{"compound": "(110) face of molybdenum with a half monolayer of atomic oxygen adsorbed in threefold hollow positions (2×1 periodicity)", "system": "reaction aniline → NHPh* + H* (by N-H scission, on the surface's metal atoms), cell footprint 1.12 nm²", "method": "r2SCAN+rVV10", "N–H separation at the saddle point for the bond that breaks [Å]": 1.40, "lower bound on the imaginary frequency of the transition state [cm^-1]": 1408, "zero-point correction to the TS energy referenced to the separated reactants [eV]": -0.13}
{"compound": "α-cristobalite SiO₂(101) surface with 4.9 single silanol groups/nm²", "system": "reaction O-AlMe2* + NH2 → O-AlMe(CH2)* + NH3 (hydrogen abstraction by a radical; following O-H* + AlMe3 → O-AlMe2* + CH4; the grafted Al is bonded to one O and one OH of the surface), calculated in a cell of 1.63 square nanometers", "method": "r2SCAN+rVV10", "saddle-point distance R(N···H) of the bond formed in the reaction [Å]": 1.39, "saddle-point distance R(C···H) of the bond broken in the reaction [Å]": 1.24, "lower bound on the imaginary frequency of the transition state [cm^-1]": 932}